Computed values

Task: estimate the r2SCAN meta-GGA result for Ba3SrAl8 (P4/mmm, no. 123).
Answer: net magnetic moment 0.00 μB per atom

Task: estimate the r2SCAN meta-GGA result for LaPd2B2C (I4/mmm, no. 139).
Answer: net magnetic moment 0.00 μB per atom

Q: What does r2SCAN meta-GGA give for Ca4Al6O13 (I-43m, no. 217)?
A: The net magnetic moment is 0.00 μB per atom.

Task: estimate the r2SCAN meta-GGA result for Nb2SnB (P63/mmc, no. 194).
Answer: net magnetic moment 0.00 μB per atom